Relaxed structures from a DFT study of interstitial Au at the 1/2⟨110⟩ 60° dislocation in Au (Fm-3m)

They can include metastable forms and reference structures, such as a clean host or a free molecule. Learned potentials proposed many of the starting structures, and made any amorphous part.

The defect in the dipole's cell (Au631), relaxed in PBEsol with the first 423 atoms held:
631
Lattice="43.9403 0 -0.7218 1.2405 28.2963 0.7132 0 0 8.6613" pbc="T T T"
Au 25.762 1.048 -0.359
Au 20.598 1.246 -0.286
Au 27.482 3.318 -0.309
Au 22.343 3.484 -0.265
Au 42.462 10.467 -0.264
Au 44.093 12.923 -0.321
Au 29.203 5.614 -0.243
Au 34.266 5.583 -0.192
Au 24.117 5.735 -0.234
Au 30.933 7.942 -0.177
Au 25.957 8.037 -0.189
Au 40.888 8.031 -0.162
Au 37.557 10.347 -0.157
Au 39.33 5.637 -0.109
Au 35.922 7.942 -0.146
Au 32.637 10.303 -0.128
Au 27.719 10.375 -0.126
Au 29.42 12.727 -0.066
Au 42.842 3.41 -0.025
Au 24.541 12.894 -0.036
Au 26.217 15.231 0.034
Au 21.354 15.452 0.074
Au 23.052 17.79 0.144
Au 24.841 20.127 0.2
Au 19.93 20.302 0.224
Au 3.418 10.666 0.269
Au 21.758 22.606 0.272
Au 23.527 24.86 0.304
Au 25.272 27.098 0.326
Au 1.867 8.208 0.388
Au 20.11 27.293 0.397
Au 0.494 5.775 0.713
Au 2.457 1.239 0.805
Au 4.097 3.591 0.917
Au 23.183 1.144 1.118
Au 7.662 1.351 1.085
Au 18.012 1.334 1.193
Au 12.848 1.4 1.218
Au 24.919 3.391 1.15
Au 19.751 3.582 1.217
Au 31.735 5.588 1.218
Au 26.666 5.664 1.198
Au 21.545 5.822 1.233
Au 5.761 5.899 1.224
Au 43.357 8.107 1.224
Au 40.011 10.398 1.245
Au 9.334 3.659 1.262
Au 14.542 3.7 1.284
Au 36.798 5.597 1.295
Au 16.305 5.97 1.303
Au 33.429 7.931 1.283
Au 28.44 7.978 1.257
Au 38.409 7.977 1.301
Au 23.492 8.119 1.263
Au 18.646 8.322 1.307
Au 30.175 10.324 1.317
Au 35.1 10.313 1.308
Au 25.274 10.454 1.323
Au 41.872 5.698 1.374
Au 11.007 5.981 1.366
Au 9.122 8.33 1.445
Au 13.89 8.419 1.369
Au 20.42 10.669 1.357
Au 15.572 10.831 1.417
Au 26.977 12.796 1.392
Au 22.11 13.006 1.426
Au 10.721 10.801 1.496
Au 12.356 13.234 1.533
Au 17.24 13.196 1.471
Au 23.786 15.341 1.499
Au 18.917 15.545 1.533
Au 5.866 10.718 1.619
Au 7.485 13.149 1.627
Au 9.132 15.587 1.625
Au 14.023 15.634 1.564
Au 25.477 17.678 1.568
Au 20.619 17.889 1.6
Au 10.79 18.008 1.618
Au 15.715 18.008 1.606
Au 7.477 20.34 1.625
Au 12.456 20.394 1.639
Au 9.081 22.722 1.625
Au 5.604 24.982 1.56
Au 7.237 27.334 1.633
Au 4.296 8.295 1.67
Au 4.246 15.476 1.737
Au 5.88 17.917 1.686
Au 22.399 20.224 1.661
Au 17.445 20.357 1.665
Au 24.326 22.521 1.693
Au 14.144 22.739 1.703
Au 19.211 22.674 1.725
Au 10.732 25.063 1.705
Au 0.971 10.565 1.813
Au 2.598 13.026 1.765
Au 20.953 24.951 1.775
Au 15.841 25.058 1.786
Au 22.688 27.201 1.808
Au 12.407 27.382 1.825
Au 17.54 27.356 1.858
Au 1.488 3.501 2.22
Au 3.093 5.848 2.314
Au 5.052 1.319 2.366
Au 25.762 1.048 2.528
Au 20.598 1.246 2.601
Au 10.262 1.38 2.627
Au 27.482 3.318 2.578
Au 22.343 3.484 2.622
Au 6.723 3.623 2.591
Au 29.203 5.614 2.644
Au 42.462 10.467 2.623
Au 44.093 12.923 2.566
Au 15.429 1.388 2.66
Au 11.938 3.695 2.737
Au 17.148 3.66 2.698
Au 34.266 5.583 2.695
Au 24.117 5.735 2.653
Au 18.942 5.908 2.709
Au 30.933 7.942 2.711
Au 35.922 7.942 2.741
Au 25.957 8.037 2.698
Au 40.888 8.031 2.725
Au 21.054 8.219 2.725
Au 37.557 10.347 2.73
Au 39.33 5.637 2.779
Au 8.383 5.939 2.796
Au 13.651 5.997 2.784
Au 11.514 8.386 2.846
Au 16.263 8.397 2.781
Au 32.637 10.303 2.759
Au 27.719 10.375 2.761
Au 22.843 10.556 2.78
Au 17.998 10.77 2.828
Au 29.42 12.727 2.821
Au 42.842 3.41 2.863
Au 13.146 10.839 2.897
Au 24.541 12.894 2.851
Au 19.678 13.114 2.891
Au 14.798 13.238 2.943
Au 26.217 15.231 2.922
Au 6.713 8.3 2.967
Au 8.297 10.752 2.992
Au 9.92 13.196 3.019
Au 21.354 15.452 2.961
Au 11.576 15.624 3.033
Au 16.472 15.608 2.99
Au 23.052 17.79 3.031
Au 18.173 17.963 3.049
Au 6.548 22.679 3.028
Au 4.653 27.264 2.984
Au 5.044 13.1 3.134
Au 6.69 15.538 3.118
Au 8.333 17.971 3.086
Au 13.252 18.023 3.052
Au 24.841 20.127 3.087
Au 4.998 20.283 3.091
Au 19.93 20.302 3.111
Au 9.963 20.378 3.069
Au 14.952 20.387 3.098
Au 11.613 22.74 3.112
Au 8.168 25.039 3.072
Au 3.418 10.666 3.156
Au 21.758 22.606 3.159
Au 16.676 22.719 3.165
Au 23.527 24.86 3.191
Au 18.393 25.019 3.232
Au 13.289 25.069 3.204
Au 25.272 27.098 3.213
Au 9.827 27.364 3.191
Au 1.867 8.208 3.275
Au 20.11 27.293 3.284
Au 14.975 27.384 3.3
Au 0.494 5.775 3.6
Au 2.457 1.239 3.692
Au 4.097 3.591 3.804
Au 23.183 1.144 4.005
Au 7.662 1.351 3.972
Au 24.919 3.391 4.037
Au 18.012 1.334 4.08
Au 12.848 1.4 4.105
Au 19.751 3.582 4.104
Au 9.334 3.659 4.149
Au 31.735 5.588 4.105
Au 26.666 5.664 4.085
Au 21.545 5.822 4.12
Au 5.761 5.899 4.111
Au 28.44 7.978 4.144
Au 43.357 8.107 4.111
Au 40.011 10.398 4.132
Au 14.542 3.7 4.171
Au 36.798 5.597 4.182
Au 16.305 5.97 4.191
Au 33.429 7.931 4.17
Au 38.409 7.977 4.188
Au 23.492 8.119 4.15
Au 18.646 8.322 4.194
Au 30.175 10.324 4.204
Au 35.1 10.313 4.195
Au 25.274 10.454 4.21
Au 20.42 10.669 4.245
Au 41.872 5.698 4.261
Au 11.007 5.981 4.253
Au 9.122 8.33 4.332
Au 13.89 8.419 4.257
Au 15.572 10.831 4.304
Au 26.977 12.796 4.279
Au 22.11 13.006 4.313
Au 10.721 10.801 4.383
Au 12.356 13.234 4.42
Au 17.24 13.196 4.358
Au 23.786 15.341 4.386
Au 18.917 15.545 4.42
Au 5.604 24.982 4.447
Au 5.866 10.718 4.506
Au 7.485 13.149 4.514
Au 9.132 15.587 4.512
Au 14.023 15.634 4.451
Au 25.477 17.678 4.455
Au 20.619 17.889 4.487
Au 10.79 18.008 4.505
Au 15.715 18.008 4.493
Au 22.399 20.224 4.548
Au 7.477 20.34 4.512
Au 12.456 20.394 4.526
Au 9.081 22.722 4.512
Au 7.237 27.334 4.52
Au 4.296 8.295 4.557
Au 4.246 15.476 4.624
Au 5.88 17.917 4.573
Au 17.445 20.357 4.552
Au 24.326 22.521 4.58
Au 14.144 22.739 4.59
Au 19.211 22.674 4.612
Au 10.732 25.063 4.592
Au 0.971 10.565 4.7
Au 2.598 13.026 4.652
Au 20.953 24.951 4.662
Au 15.841 25.058 4.673
Au 22.688 27.201 4.695
Au 12.407 27.382 4.712
Au 17.54 27.356 4.746
Au 1.488 3.501 5.107
Au 3.093 5.848 5.201
Au 5.052 1.319 5.253
Au 25.762 1.048 5.415
Au 20.598 1.246 5.488
Au 10.262 1.38 5.514
Au 15.429 1.388 5.547
Au 27.482 3.318 5.465
Au 22.343 3.484 5.51
Au 6.723 3.623 5.478
Au 29.203 5.614 5.531
Au 24.117 5.735 5.54
Au 42.462 10.467 5.51
Au 44.093 12.923 5.453
Au 11.938 3.695 5.624
Au 17.148 3.66 5.586
Au 34.266 5.583 5.582
Au 18.942 5.908 5.596
Au 30.933 7.942 5.598
Au 35.922 7.942 5.628
Au 25.957 8.037 5.586
Au 40.888 8.031 5.612
Au 21.054 8.219 5.612
Au 32.637 10.303 5.647
Au 37.557 10.347 5.617
Au 27.719 10.375 5.648
Au 39.33 5.637 5.666
Au 8.383 5.94 5.683
Au 13.651 5.997 5.671
Au 11.514 8.386 5.733
Au 16.263 8.397 5.668
Au 22.843 10.556 5.667
Au 17.998 10.77 5.715
Au 29.42 12.727 5.709
Au 24.541 12.894 5.738
Au 42.842 3.41 5.75
Au 13.145 10.839 5.784
Au 19.678 13.114 5.778
Au 14.798 13.238 5.83
Au 26.217 15.231 5.809
Au 21.354 15.452 5.848
Au 6.713 8.3 5.855
Au 8.297 10.752 5.879
Au 9.92 13.196 5.906
Au 11.576 15.624 5.92
Au 16.472 15.608 5.877
Au 23.052 17.79 5.918
Au 13.252 18.023 5.939
Au 18.173 17.963 5.936
Au 6.548 22.679 5.916
Au 4.653 27.264 5.871
Au 3.418 10.666 6.043
Au 5.044 13.1 6.021
Au 6.69 15.538 6.005
Au 8.333 17.971 5.973
Au 24.841 20.127 5.974
Au 4.998 20.283 5.978
Au 19.93 20.302 5.998
Au 9.963 20.378 5.956
Au 14.952 20.387 5.985
Au 21.758 22.606 6.046
Au 11.613 22.74 5.999
Au 8.168 25.039 5.959
Au 16.676 22.719 6.052
Au 23.527 24.86 6.078
Au 18.393 25.019 6.119
Au 13.289 25.069 6.091
Au 25.272 27.098 6.1
Au 9.827 27.364 6.078
Au 1.867 8.208 6.162
Au 20.11 27.293 6.171
Au 14.975 27.384 6.187
Au 0.494 5.775 6.487
Au 2.457 1.239 6.579
Au 4.097 3.591 6.692
Au 23.183 1.144 6.893
Au 7.662 1.351 6.859
Au 24.919 3.391 6.925
Au 18.012 1.334 6.968
Au 12.848 1.4 6.992
Au 19.751 3.582 6.991
Au 9.334 3.659 7.037
Au 31.735 5.588 6.992
Au 26.666 5.664 6.973
Au 21.545 5.822 7.007
Au 5.761 5.899 6.998
Au 28.44 7.978 7.031
Au 23.492 8.119 7.038
Au 43.357 8.107 6.999
Au 40.011 10.398 7.019
Au 14.542 3.7 7.058
Au 36.798 5.597 7.069
Au 41.872 5.698 7.149
Au 11.007 5.981 7.14
Au 16.305 5.97 7.078
Au 33.429 7.931 7.057
Au 38.409 7.977 7.075
Au 18.646 8.322 7.081
Au 13.89 8.419 7.144
Au 30.175 10.324 7.091
Au 35.1 10.313 7.083
Au 25.274 10.454 7.098
Au 20.42 10.669 7.131
Au 9.122 8.33 7.219
Au 15.572 10.831 7.191
Au 26.977 12.796 7.167
Au 22.11 13.006 7.2
Au 17.24 13.196 7.245
Au 10.721 10.801 7.27
Au 12.356 13.234 7.307
Au 23.786 15.341 7.274
Au 18.917 15.545 7.307
Au 14.023 15.634 7.338
Au 25.477 17.678 7.343
Au 5.604 24.982 7.334
Au 4.296 8.295 7.444
Au 5.866 10.718 7.393
Au 7.485 13.149 7.402
Au 9.132 15.587 7.399
Au 20.619 17.889 7.374
Au 10.79 18.008 7.392
Au 15.715 18.008 7.38
Au 22.399 20.224 7.435
Au 7.477 20.34 7.399
Au 12.456 20.394 7.413
Au 17.445 20.357 7.439
Au 9.081 22.722 7.399
Au 7.237 27.334 7.407
Au 2.598 13.026 7.539
Au 4.246 15.476 7.511
Au 5.88 17.917 7.461
Au 24.326 22.521 7.468
Au 14.144 22.739 7.477
Au 19.211 22.674 7.499
Au 20.953 24.951 7.549
Au 10.732 25.063 7.479
Au 0.971 10.565 7.586
Au 15.841 25.058 7.56
Au 22.688 27.201 7.582
Au 12.407 27.382 7.599
Au 17.54 27.356 7.633
Au 1.488 3.502 7.994
Au 5.052 1.319 8.14
Au 3.093 5.848 8.088
Au 10.262 1.38 8.401
Au 15.429 1.388 8.434
Au 6.723 3.623 8.365
Au 11.938 3.695 8.511
Au 17.148 3.66 8.472
Au 18.942 5.908 8.483
Au 21.054 8.219 8.499
Au 8.383 5.939 8.569
Au 13.651 5.997 8.558
Au 11.514 8.386 8.62
Au 16.263 8.397 8.555
Au 22.843 10.556 8.554
Au 17.998 10.77 8.602
Au 6.713 8.3 8.741
Au 13.146 10.839 8.671
Au 19.678 13.114 8.665
Au 14.798 13.238 8.717
Au 8.297 10.752 8.766
Au 9.92 13.196 8.793
Au 11.576 15.624 8.807
Au 16.472 15.608 8.764
Au 13.252 18.023 8.826
Au 18.173 17.963 8.823
Au 9.963 20.378 8.843
Au 6.548 22.679 8.802
Au 8.168 25.039 8.846
Au 4.653 27.264 8.757
Au 5.044 13.1 8.908
Au 6.69 15.538 8.892
Au 8.333 17.971 8.86
Au 4.998 20.283 8.865
Au 14.952 20.387 8.872
Au 11.613 22.74 8.886
Au 16.676 22.719 8.939
Au 18.393 25.019 9.006
Au 13.289 25.069 8.977
Au 9.827 27.364 8.965
Au 14.975 27.384 9.074
Au 30.918 0.943 -0.38
Au 36.03 0.945 -0.297
Au 32.594 3.253 -0.285
Au 37.697 3.281 -0.165
Au 39.207 12.761 -0.19
Au 40.857 15.192 -0.219
Au 41.198 1.063 -0.074
Au 34.312 12.686 -0.107
Au 35.974 15.087 -0.105
Au 37.613 17.5 -0.108
Au 39.173 19.948 -0.104
Au 31.09 15.085 -0.022
Au 32.755 17.463 0.009
Au 34.423 19.88 0.039
Au 27.902 17.566 0.092
Au 29.66 19.921 0.13
Au 36.141 22.248 0.054
Au 31.714 22.298 0.152
Au 26.8 22.433 0.223
Au 33.893 24.561 0.156
Au 28.687 24.724 0.235
Au 39.12 24.703 0.263
Au 35.6 26.888 0.299
Au 30.454 26.971 0.257
Au 40.782 27.022 0.518
Au 44.417 24.855 0.717
Au 33.47 0.925 1.089
Au 28.344 0.999 1.059
Au 30.043 3.28 1.135
Au 43.092 22.426 1.084
Au 35.14 3.258 1.202
Au 41.652 12.827 1.192
Au 43.299 15.277 1.156
Au 41.607 19.984 1.239
Au 38.605 0.984 1.26
Au 36.76 12.715 1.302
Au 38.415 15.128 1.287
Au 40.039 17.56 1.272
Au 43.8 1.156 1.448
Au 40.261 3.337 1.353
Au 31.864 12.686 1.36
Au 33.531 15.067 1.383
Au 35.184 17.465 1.396
Au 36.799 19.895 1.442
Au 28.65 15.139 1.452
Au 30.327 17.491 1.496
Au 32.046 19.878 1.538
Au 38.335 22.338 1.526
Au 2.07 27.198 1.467
Au 27.255 20.003 1.609
Au 29.27 22.355 1.627
Au 4.054 22.615 1.606
Au 31.277 24.66 1.644
Au 2.548 20.18 1.743
Au 34.065 22.256 1.723
Au 36.476 24.532 1.706
Au 26.108 24.792 1.716
Au 33.037 26.901 1.692
Au 27.864 27.037 1.733
Au 0.985 17.729 1.834
Au 38.158 26.938 1.787
Au 41.807 24.787 1.979
Au 43.412 27.113 2.103
Au 30.915 0.956 2.501
Au 36.03 0.953 2.583
Au 32.594 3.258 2.601
Au 42.481 17.628 2.639
Au 44.051 20.073 2.57
Au 37.698 3.283 2.72
Au 39.206 12.762 2.698
Au 40.856 15.191 2.668
Au 40.727 22.347 2.739
Au 41.199 1.063 2.812
Au 34.312 12.685 2.78
Au 35.973 15.087 2.784
Au 37.61 17.505 2.785
Au 39.191 19.939 2.803
Au 31.089 15.08 2.864
Au 32.751 17.448 2.895
Au 34.419 19.849 2.943
Au 27.902 17.564 2.979
Au 29.65 19.919 3.014
Au 3.051 24.928 2.954
Au 31.714 22.303 3.09
Au 26.798 22.432 3.101
Au 1.595 22.527 3.124
Au 33.887 24.603 3.107
Au 28.685 24.726 3.121
Au 30.45 26.984 3.142
Au 1.802 15.38 3.248
Au 3.432 17.834 3.198
Au 39.144 24.687 3.161
Au 35.603 26.908 3.168
Au 40.791 27.015 3.405
Au 44.427 24.856 3.602
Au 28.345 0.999 3.949
Au 33.479 0.943 3.974
Au 30.045 3.278 4.025
Au 43.299 15.276 4.043
Au 43.129 22.42 3.997
Au 38.616 0.995 4.144
Au 35.143 3.265 4.089
Au 41.652 12.827 4.079
Au 41.624 19.977 4.134
Au 40.264 3.34 4.239
Au 31.864 12.685 4.247
Au 36.759 12.715 4.189
Au 38.413 15.134 4.174
Au 40.042 17.556 4.162
Au 43.804 1.156 4.335
Au 28.649 15.136 4.339
Au 33.531 15.063 4.272
Au 35.186 17.462 4.288
Au 36.774 19.943 4.3
Au 38.054 22.354 4.292
Au 30.324 17.484 4.384
Au 32.034 19.864 4.415
Au 35.001 22.303 4.427
Au 2.072 27.2 4.353
Au 27.251 20.002 4.497
Au 29.232 22.35 4.504
Au 4.06 22.615 4.494
Au 31.28 24.688 4.529
Au 2.55 20.179 4.632
Au 36.527 24.631 4.573
Au 26.108 24.79 4.603
Au 33.037 26.947 4.581
Au 27.864 27.037 4.622
Au 0.985 17.728 4.723
Au 38.184 26.975 4.666
Au 41.821 24.776 4.87
Au 43.419 27.111 4.99
Au 30.92 0.951 5.398
Au 36.04 0.966 5.473
Au 32.597 3.256 5.492
Au 42.482 17.628 5.53
Au 44.055 20.074 5.468
Au 40.627 22.359 5.548
Au 37.702 3.287 5.608
Au 39.206 12.762 5.583
Au 40.857 15.191 5.556
Au 41.208 1.07 5.699
Au 34.312 12.685 5.667
Au 35.973 15.09 5.672
Au 37.607 17.514 5.672
Au 39.177 19.941 5.66
Au 31.089 15.08 5.753
Au 32.752 17.452 5.782
Au 34.418 19.864 5.777
Au 3.05 24.929 5.842
Au 27.901 17.565 5.867
Au 29.648 19.92 5.904
Au 31.648 22.287 5.871
Au 33.91 24.625 5.913
Au 26.8 22.432 5.996
Au 1.612 22.525 6.025
Au 28.685 24.72 6.009
Au 39.156 24.741 6.039
Au 30.45 26.982 6.036
Au 1.803 15.379 6.135
Au 3.433 17.833 6.085
Au 35.614 26.941 6.062
Au 40.812 27.033 6.289
Au 44.418 24.848 6.493
Au 28.345 0.997 6.837
Au 33.478 0.928 6.87
Au 30.044 3.277 6.912
Au 43.299 15.276 6.931
Au 43.065 22.429 6.856
Au 38.618 0.999 7.034
Au 35.143 3.259 6.979
Au 41.652 12.827 6.966
Au 40.04 17.561 7.048
Au 41.602 19.99 7.013
Au 40.264 3.341 7.129
Au 31.865 12.687 7.135
Au 36.76 12.715 7.075
Au 38.416 15.129 7.059
Au 34.013 22.227 7.143
Au 38.257 22.34 7.064
Au 43.802 1.154 7.223
Au 28.65 15.139 7.227
Au 33.532 15.068 7.159
Au 35.183 17.475 7.176
Au 36.785 19.923 7.163
Au 2.069 27.196 7.243
Au 30.327 17.492 7.271
Au 32.045 19.874 7.297
Au 27.255 20.004 7.386
Au 29.252 22.353 7.415
Au 4.065 22.615 7.387
Au 36.516 24.639 7.414
Au 31.281 24.66 7.403
Au 2.552 20.178 7.522
Au 26.108 24.791 7.491
Au 33.043 26.91 7.474
Au 27.864 27.036 7.508
Au 0.986 17.727 7.611
Au 38.187 26.982 7.562
Au 41.797 24.786 7.761
Au 43.412 27.11 7.879
Au 44.044 20.077 8.346
Au 42.48 17.631 8.414
Au 40.656 22.354 8.469
Au 3.048 24.926 8.729
Au 1.582 22.528 8.895
Au 1.803 15.378 9.023
Au 3.433 17.833 8.973
